| Crystal | Symmetry | Case | Method | Remark | Result |
|---|---|---|---|---|---|
| CsGaSe3 | P21/c | P on Se's site, site 4e at 0.05 0.68 0.86 | HSE06 | further charges may be stable | (+1/-1) thermodynamic transition level above the valence band edge 0.89 eV; (+1/-1) thermodynamic transition level below the conduction band edge 1.84 eV |
| 4H-silicon carbide | - | oxygen dopant on a carbon site adjacent to a sulfur dopant on a carbon site | r2SCAN | - | (+2/+1) thermodynamic transition level above the valence band edge 2.24 eV; (+1/0) thermodynamic transition level above the valence band edge 2.47 eV |
| MoErO₄F | P2₁/c, monoclinic | oxygen on the fluorine site | r2SCAN with HSE06 band edges | 4f levels left out | acceptor ionization energy (0/-1) 2.22 eV; (0/-1) thermodynamic transition level below the conduction band edge 3.02 eV |
| WMg₃N₄ | Pmn2₁, orthorhombic | magnesium on the tungsten site | r2SCAN with HSE06 band edges | - | (-2/-3) thermodynamic transition level above the valence band edge 2.92 eV; (-2/-3) thermodynamic transition level below the conduction band edge 1.91 eV; (-3/-4) thermodynamic transition level above the valence band edge 4.00 eV; (-3/-4) thermodynamic transition level below the conduction band edge 0.82 eV |
| ZnP₂S₆ | C2/c, monoclinic | chlorine dopant on a sulfur site, Wyckoff position 8f (0.11, 0.09, 0.59) | r2SCAN with HSE06 band edges | - | (+1/-1) thermodynamic transition level above the valence band edge 1.58 eV; (+1/-1) thermodynamic transition level below the conduction band edge 1.47 eV |
| yttrium fluoroselenide | P2₁/m, monoclinic | selenium self-interstitial | r2SCAN with HSE06 band edges | - | (0/-2) thermodynamic transition level above the valence band edge 1.96 eV; (0/-2) thermodynamic transition level below the conduction band edge 1.10 eV |
| Ga₂MgSiN₄ | I4̄2m, tetragonal | phosphorus dopant on a silicon site | HSE06 | - | (+1/0) thermodynamic transition level above the valence band edge 4.15 eV; donor ionization energy (+1/0) 0.05 eV |
| barium triselenide | P4̄2₁m, tetragonal | nitrogen dopant on a selenium site, 2c lattice site at (0, 0.5, 0.17) in reduced coordinates | HSE06 | - | (+1/0) thermodynamic transition level above the valence band edge 0.20 eV; donor ionization energy (+1/0) 1.72 eV; acceptor ionization energy (0/-1) 1.19 eV; (0/-1) thermodynamic transition level below the conduction band edge 0.72 eV |
| Hg₂MgS₃ | Cmc2₁, orthorhombic | aluminum dopant on a magnesium site | r2SCAN+rVV10 with HSE06 band edges | - | (+1/0) thermodynamic transition level above the valence band edge 1.74 eV; donor ionization energy (+1/0) 0.01 eV |
| SnCdCu₂Se₂S₂ | Fmm2, orthorhombic | aluminum dopant on a tin site | r2SCAN with HSE06 band edges | - | acceptor ionization energy (0/-1) 0.05 eV; (0/-1) thermodynamic transition level below the conduction band edge 0.81 eV |
| YBS₃O₁₂ | C2/c, monoclinic | yttrium self-interstitial | r2SCAN with HSE06 band edges | - | (+3/+1) thermodynamic transition level above the valence band edge 2.76 eV; (+3/+1) thermodynamic transition level below the conduction band edge 4.81 eV; (-2/-3) thermodynamic transition level above the valence band edge 6.92 eV; (-2/-3) thermodynamic transition level below the conduction band edge 0.65 eV |
| Ca2MgWO6 | P21/c | Mg on W's site | HSE06 | - | (-1/-3) thermodynamic transition level above the valence band edge 2.12 eV; (-1/-3) thermodynamic transition level below the conduction band edge 2.73 eV; (-3/-4) thermodynamic transition level above the valence band edge 2.59 eV; (-3/-4) thermodynamic transition level below the conduction band edge 2.26 eV |
| ZnTbCsSe₃ | Cmcm, orthorhombic | fluorine dopant on a selenium site, Wyckoff position 8f (0, 0.38, 0.56) | r2SCAN+rVV10 with HSE06 band edges | 4f levels left out | (+1/-1) thermodynamic transition level above the valence band edge 2.08 eV; (+1/-1) thermodynamic transition level below the conduction band edge 0.91 eV |
| NdBa₂SbO₆ | R3̄, rhombohedral | oxygen-site vacancy | r2SCAN with HSE06 band edges | further charges may be stable; 4f levels left out | (+2/0) thermodynamic transition level above the valence band edge 2.88 eV; (+2/0) thermodynamic transition level below the conduction band edge 2.85 eV |
| MgZn2Se3 | Cc | Se on Zn's site, site 4a at 0.0 0.42 0.0 | r2SCAN with HSE06 band edges | - | (-1/-2) thermodynamic transition level above the valence band edge 1.99 eV; (-1/-2) thermodynamic transition level below the conduction band edge 0.79 eV |
| LiSi₂N₃ | Cmc2₁, orthorhombic | nitrogen self-interstitial | DD-RSH-CAM | further charges may be stable | (+2/+1) thermodynamic transition level above the valence band edge 1.26 eV; (+2/+1) thermodynamic transition level below the conduction band edge 6.40 eV; (+1/-1) thermodynamic transition level above the valence band edge 3.53 eV; (+1/-1) thermodynamic transition level below the conduction band edge 4.13 eV; (-1/-3) thermodynamic transition level above the valence band edge 4.89 eV; (-1/-3) thermodynamic transition level below the conduction band edge 2.77 eV |